Calculated properties

compound & space group & system & functional & result \\
\hline
WP2 (100) & #36 & 6.3 Å film & DFT-r2SCAN & average DOS within approximately ±0.2 eV of the Fermi level 0.582 states/eV per atom \\
Zn5SSe2Te2 & #8 & neutral Te interstitial, 30-atom cell & DFT-HSE06 & theoretical largest energy gap near the Fermi level 2.091 eV; theoretical ε(lowest unoccupied) − ε(highest occupied) 2.091 eV \\